Task: estimate the r2SCAN+U result for LiMoO2 (space group R-3m) (temperature: 300, grain: 20).
Answer: share of the heat-carrying phonons' scattering that is by four-phonon collisions at 300 K by the Boltzmann equation in r2SCAN+U 9.0 % and free path beyond which half of the heat is carried at 300 K by the Boltzmann equation in r2SCAN+U 7.3 nm

Q: What does r2SCAN+U give for Nd7Mo7O30 (space group R-3) (temperature: 300)?
A: The share of the heat-carrying phonons' scattering that is by four-phonon collisions at 300 K by the Boltzmann equation in r2SCAN+U is 10.2 % and the free path beyond which half of the heat is carried at 300 K by the Boltzmann equation in r2SCAN+U is 21.2 nm.